compound & symmetry & system & functional & remark & density of states within about 0.2 eV of the Fermi level [states/eV per atom] \\
\hline
CN3NbW3 & Cm & +3% biaxial strain in the (001) plane & DFT (LDA) & - & 0.390 \\
MgAg2 & Cmcm & at 8 GPa & WC & doubtful: this method may have relaxed the cell to another structure than the given one & 0.278 \\
Ba2BiNbO6 & P4/mmm & - & DFT-PBE & - & 0.121 \\
AlB3N3As & P3m1 & at 4 GPa & GFN1-xTB (tight binding) & - & 0.272 \\